Computed values

With DFT-r2SCAN, we obtain for GdPtIn2 [Cmcm] a density of 10.84 g/cm³, an energy above competing phases of 0 meV/atom, a cohesive energy of 4.48 eV/atom and a states at Fermi level of 0.40 per eV per atom.
With DFT-r2SCAN, we obtain for TiMo3 [Immm] a density of 8.93 g/cm³, an energy above competing phases of 7 meV/atom, a cohesive energy of 5.53 eV/atom and a states at Fermi level of 0.63 per eV per atom.
With DFT-r2SCAN, we obtain for Bi16Sn15RuO56 [P-1] a density of 8.39 g/cm³, an energy above competing phases of 15 meV/atom and a cohesive energy of 4.44 eV/atom.
Calculations on Y2TiN [Immm] with DFT-r2SCAN yield a density of 4.65 g/cm³, an energy above competing phases of 86 meV/atom, a cohesive energy of 5.38 eV/atom and a states at Fermi level of 0.52 per eV per atom.
Calculations on TbTiTaO6 [Pna21] with DFT-HSE06 yield a density of 7.63 g/cm³ and an energy above competing phases of -4 meV/atom.
With DFT-r2SCAN, we obtain for Th2Au2In [P4/mbm] a density of 12.58 g/cm³, an energy above competing phases of -18 meV/atom, a cohesive energy of 4.95 eV/atom and a states at Fermi level of 0.70 per eV per atom.
Calculations on gallium(III) telluride (Ga2Te3) [Cc] with r2SCAN+rVV10 yield a density of 5.56 g/cm³, an energy above competing phases of -4 meV/atom and a cohesive energy of 3.10 eV/atom. Experimentally, Ga2Te3 (F-43m) has a cohesive energy of 3.04 eV per atom (heats of formation). Experimentally, Ga2Te3 (sphalerite, F-43m) has a density of 5.75 g/cm³.
Calculations on ZnCo15(CO3)16 [R-3] with r2SCAN+U yield a density of 4.23 g/cm³ and an energy above competing phases of 0 meV/atom.